According to hybrid DFT (HSE06), NaSr2AcTe2Se2 (P2/m) (+2% uniaxial strain along [010]) has a computed lowest direct band-gap energy E$_{dir}$ of 2.072 eV.
At the hybrid DFT (HSE06) level, HfSeH2 (Pmn21) (+2% uniaxial strain along [100], other dimensions held) shows a computed energy band gap of 0.6 eV.
According to hybrid DFT (HSE06), monoclinic ordered Hf$_{1.25}$Zr$_{0.75}$S (Cm) has a volume of 20 Å^3/atom.
At the DFT (PBEsol) level, monoclinic Ba2 Cu6 Ga3 Sr1 (C2/m) shows a B$_0$ of 58 GPa.
According to hybrid DFT (HSE06), hexagonal Cd1 Cu1 Lu1 (P6$_3$/mmc) has a B$_0$ of 68 GPa.
According to DFT (r2SCAN), tetragonal W2 Zr3 (I4/mmm) (at the lattice parameters of Ta$_3$W$_2$) (remark: without LO-TO splitting) has a top zone-centre optical mode of 244 1/cm.
At the AM05 level, trigonal Cu3 O2 Rb1 (P-3m1) shows a ΔE$_f$ of -0.6 eV per atom.
According to mTASK, rhombohedral boron monoselenide (BSe) (R-3m) (at the lattice parameters of BS) has a computed lowest direct band-gap energy E$_{dir}$ of 4.636 eV.
At the DFT (r2SCAN) level, rhombohedral Cs1 I1 S3 (R3m) shows a volume of 34 Å^3/atom.
According to optB88-vdW, tetragonal Co8 W1 (I4/mmm) (remark: doubtful: it includes the strain energy of another functional's geometry) has a ΔE$_f$ of 0.0 eV per atom.
According to MACE-MPA-0 (machine-learned potential), monoclinic Ag1 Nb8 Pd3 (C2/m) has a volume of 17 Å^3/atom.
According to AM05, rhombohedral C4 Si3 Ti1 (R3m) has a m$_e$* of 0.92 m0.
According to hybrid DFT (HSE06), tetragonal ordered K$_{0.5}$Rb$_{0.5}$AlO$_2$ (I-4) (remark: doubtful: it includes the strain energy of another functional's geometry) has a RbAlO$_2$–KAlO$_2$ mixing energy (I-42d endmembers as reference) of 4.877 meV/atom.
At the hybrid DFT (HSE06) level, rhombohedral ordered Zn$_{0.8}$Hg$_{0.2}$S$_{0.2}$Te$_{0.8}$ (R3m) shows a computed energy band gap of 0.7 eV.
According to HSE06+D3, MgSnO2 (I4mm) (-0.5% biaxial strain in the (100) plane) has a computed energy band gap of 3.0 eV.
At the PET-MAD-S 1.6 (machine-learned potential) level, tetragonal Ag1 La1 Mg1 Y1 (P4mm) (remark: doubtful: it relaxed to a cell whose proportions differ from the given one's by over 8%) shows a volume of 27 Å^3/atom.
According to DFT (LDA), orthorhombic oxygen (O) (Cmme) (remark: without LO-TO splitting) has a top zone-centre optical mode of 1609 1/cm.
At the DFT (r2SCAN) level, hexagonal Ba1 Rh3 Sn2 (P6/mmm) shows a ΔE$_f$ of -0.6 eV per atom.
At the DFT (PBEsol) level, cubic Au1 Cu4 Rh1 (F-43m) shows a volume of 13 Å^3/atom.
At the DFT (r2SCAN) level, tetragonal Cu2 Rh1 Ta1 (I-4m2) shows a ΔE$_f$ of -0.2 eV per atom.
According to hybrid DFT (HSE06), LaRh2Zn3 (P6/mmm) (+2% uniaxial strain along [1-100]) (remark: without LO-TO splitting) has a top zone-centre optical mode of 236 1/cm.
According to DFT (LDA), orthorhombic Au1 Rb1 S1 Se1 (Pmc2$_1$) has a ΔE$_f$ of -0.6 eV per atom.
At the DFT (r2SCAN) level, GaAl3As4 (P-4m2) (remark: without LO-TO splitting) shows a top zone-centre optical mode of 395 1/cm.
According to PET-MAD-S 1.6 (machine-learned potential), Hf2ZrAg (P4/mmm) has a volume of 21 Å^3/atom.